DFT results

At the TASK level, Fe replacing Ga near the interface of an amorphous Al$_{2}$O$_{3}$ layer on amorphous InGa$_{3}$Zn$_{2}$O$_{8}$ (0.4 Å into the amorphous InGa3Zn2O8 from interface 1, at a site bonded to 4 O) (remark: one site in one model; shallow levels aren't counted; includes a wider rearrangement of the stack) shows a lowest-formation-energy charge state with the Fermi level at the valence band edge of amorphous InGa$_{3}$Zn$_{2}$O$_{8}$ of 3 e and a stable charge q with the Fermi energy at the amorphous InGa$_{3}$Zn$_{2}$O$_{8}$ conduction-band edge of 0.00 e.